compound  symmetry  case  functional  remark  ΔE_f [eV]
fcc titanium  -  neutral H at an interstitial site, 27-atom simulation cell, with respect to the elemental phases  DFT-LDA  doubtful: it includes the strain energy of another functional's geometry  -1.13
Mo6PtAl  Pm-3  neutral Al-site vacancy, 32-atom simulation cell, with respect to the elemental phases  DFT (PBE)  -  3.82